first transition state in the aqueous cleavage of the Si-F bond of Si(OH)3-F by HO2⁻ (keeping its O-O bond), 3 further explicit waters, etchant at 1 mol/L, associative path; at this point: Si-O forms
functional: ωB97M-V/SMD//B3LYP-D4
Wiberg bond index of the Si–F bond to the leaving group: 0.55
IAO net charge q(Si) of the central atom: 1.94 e
IAO charge on the leaving F: -0.63 e
Wiberg bond index of the forming Si–O bond: 0.19

second intermediate in the aqueous cleavage of the Si-F bond of Si(OH)F2-F by acid hydrolysis with H3O⁺, 3 further explicit waters, etchant at 1 mol/L, associative path; at this point: adduct
functional: ωB97M-V/SMD//B3LYP-D4
Wiberg bond index of the Si–F bond to the leaving group: 0.52
IAO net charge q(Si) of the central atom: 2.03 e
IAO charge on the leaving F: -0.65 e

second intermediate in the aqueous cleavage of the Si-F bond of Si(OSiH3)3-F (a cluster model of fluorinated SiO2) by water (helped by H3PO4), 3 further explicit waters, etchant at 1 mol/L, associative path; at this point: adduct
functional: ωB97M-V/SMD//B3LYP-D4
remark: a structure keeps a stray imaginary mode
Wiberg bond index of the Si–F bond to the leaving group: 0.47
IAO net charge q(Si) of the central atom: 1.89 e
IAO charge on the leaving F: -0.61 e

the second intermediate in the aqueous cleavage of the Si-F bond of Si(OSiH3)3-F (a cluster model of fluorinated SiO2) by water, 3 further explicit waters, in pure water, associative path; at this point: adduct
functional: ωB97M-V/SMD//B3LYP-D4
Wiberg bond index of the Si–F bond to the leaving group: 0.53
IAO net charge q(Si) of the central atom: 1.93 e
IAO charge on the leaving F: -0.63 e

second intermediate in the aqueous cleavage of the Si-F bond of Si(OSiH3)(OH)2-F (a cluster model of fluorinated SiO2) by water, 3 further explicit waters, in pure water, associative path; at this point: adduct
functional: ωB97M-V/SMD//B3LYP-D4
Wiberg bond index of the Si–F bond to the leaving group: 0.47
IAO net charge q(Si) of the central atom: 1.91 e
IAO charge on the leaving F: -0.65 e